{"formula": "monoclinic Zr2Te", "sg": "C2/m", "case": "(100) surface plane, d_slab = 7.6 Å", "xc": "DFT-r2SCAN", "work function [eV]": 4.0}
{"formula": "VMnFeAl", "sg": "F-43m", "case": "(110) surface, 6.0 Å film", "xc": "DFT-PBEsol", "remark": "doubtful", "work function [eV]": 4.9}
{"formula": "orthorhombic La4GeTe3", "sg": "Cmmm", "case": "Al-on-Ge substitution, 1-in-4 replacement", "xc": "DFT-HSE06", "density of states within about 0.4 eV of the Fermi level [states/eV per atom]": 0.366}
{"formula": "hexagonal TaCo6Ge6", "sg": "P6/mmm", "case": "(10-11) surface plane, d_slab = 3.7 Å", "xc": "PET-OMat-S (machine-learned potential)", "surface energy [J/m2]": 1.3}
{"formula": "Pt2Cu", "case": "(001)-cut slab, roughly 11 Å in thickness, outermost Pt sites occupied by Ni", "xc": "DFT (LDA)", "density of states within about 0.2 eV of the Fermi level [states/eV per atom]": 1.844, "spin polarisation near the Fermi level [%]": -62.44, "largest spin moment on one atom [μB]": 0.642}
{"formula": "Fe2IrRh6", "sg": "C2/m", "xc": "DFT-r2SCAN", "lattice constant a [Å]": 13.88, "lattice constant b [Å]": 2.696, "lattice constant c [Å]": 7.208, "density [g/cm³]": 12.56, "mean distance to the nearest neighbour [Å]": 2.636, "β of the conventional cell [°]": 115.4}
{"formula": "monoclinic Rb2Po3", "sg": "Cc", "case": "Cs-on-Rb substitution (site 2 of 2), 1-in-12 replacement", "xc": "DFT-HSE06", "calculated widest gap near the Fermi level [eV]": 0.679, "calculated gap between filled and empty levels [eV]": 0.679}
{"formula": "orthorhombic In8PAs6Sb", "sg": "Fmm2", "case": "neutral In monovacancy (next to 3 As and 1 Sb), 32-atom cell, μ_i = μ_i(pure element)", "xc": "DFT-HSE06", "remark": "doubtful: it includes the strain energy of another functional's geometry", "formation energy [eV]": 3.9}
{"formula": "monoclinic Nb2WMo8", "sg": "C2/m", "case": "(100) surface plane, d_slab = 7.8 Å", "xc": "DFT-PBEsol", "density of states within about 0.2 eV of the Fermi level [states/eV per atom]": 0.979}
{"formula": "hexagonal SrHf3As4", "sg": "P6_3/mmc", "case": "Zr-on-Hf substitution (site 2 of 2), 1-in-18 replacement", "xc": "DFT-PBEsol", "substitution energy [eV]": -0.3}
{"formula": "Sc5Fe", "sg": "C2/m", "xc": "PET-OMat-S (machine-learned potential)", "volume [Å³/atom]": 22}
{"formula": "Sr2Au", "sg": "Pnnm", "case": "(001) surface, 11.2 Å film", "xc": "DFT-r2SCAN", "mean distance to the nearest neighbour [Å]": 3.082, "distance between the film's outermost nuclei [Å]": 9.013, "shortest distance between two atoms [Å]": 3.046}
{"formula": "two-layer pseudowollastonite (CaSiO3)", "sg": "C2/c", "xc": "DFT-HSE06", "calculated widest gap near the Fermi level [eV]": 6.541, "calculated gap between filled and empty levels [eV]": 6.541}
{"formula": "triclinic BaCuBiTe3", "sg": "P-1", "case": "neutral antisite Cu on the Bi sublattice, 36-atom cell, μ_i = μ_i(pure element)", "xc": "DFT-HSE06", "remark": "doubtful: it includes the strain energy of another functional's geometry", "formation energy [eV]": 1.7}
{"formula": "Hf2CoSb", "sg": "P21/m", "xc": "HSEsol", "density of states within about 0.4 eV of the Fermi level [states/eV per atom]": 0.431}
{"formula": "triclinic BaBiBS4", "sg": "P-1", "case": "In-on-B substitution, 1-in-6 replacement", "xc": "DFT-PBEsol", "substitution energy [eV]": 1.0}
{"formula": "triclinic CuI3", "sg": "P-1", "case": "neutral O interstitial, Cu-rich limit, 32-atom supercell", "xc": "DFT-HSE06", "remark": "doubtful: it includes the strain energy of another functional's geometry", "formation energy [eV]": 0.5}
{"formula": "monoclinic Co2TeO3Cl2", "sg": "P2_1/m", "case": "atomically thin sheet, 2-layer", "xc": "r²SCAN+rVV10", "mean distance to the nearest neighbour [Å]": 2.027, "height between the outermost atoms [Å]": 16.62, "mean spacing of the layers [Å]": 8.207}
{"formula": "rhombohedral LaY4Al2", "sg": "R-3m", "case": "(10-11) surface plane, d_slab = 13.5 Å", "xc": "DFT-HSE06", "remark": "doubtful: it includes the strain energy of another functional's geometry", "surface energy [J/m2]": 1.0}
{"formula": "monoclinic TiSn2Pt2Se10", "sg": "C2/m", "case": "atomically thin sheet, 1L", "xc": "rev-vdW-DF2", "calculated smallest direct gap [eV]": 0.506}
{"formula": "Mn2Fe2Pd3", "sg": "Imm2", "xc": "DFT-HSE06", "remark": "doubtful: it includes the strain energy of another functional's geometry", "formation energy [eV/atom]": 0.0}
{"formula": "LaAu4Ga3", "sg": "P4/mmm", "case": "Cd substituting for Ga (5-fold site), 1 in 12", "xc": "DFT-HSE06", "density of states within about 0.4 eV of the Fermi level [states/eV per atom]": 0.377}
{"formula": "rhombohedral Al2AsSb", "sg": "R-3m", "case": "Bi-on-Sb substitution, 1-in-13 replacement", "xc": "DFT-r2SCAN", "density of states within about 0.4 eV of the Fermi level [states/eV per atom]": 0.319}
{"formula": "monoclinic ScTaO4", "sg": "P2/m", "case": "neutral Ta monovacancy, 24-atom cell, μ_i = μ_i(pure element)", "xc": "optB88-vdW", "remark": "doubtful: it includes the strain energy of another functional's geometry", "formation energy [eV]": 13.8}